CaAg₂CuF₆ in P2₁/c, monoclinic; r2SCAN+U; field gradient Vzz (Cu) -26.0 ×10²¹ V/m²; field gradient's asymmetry (Cu) 0.03; quadrupole coupling size (Cu) 139 MHz; highest NQR line (Cu) 69.3 MHz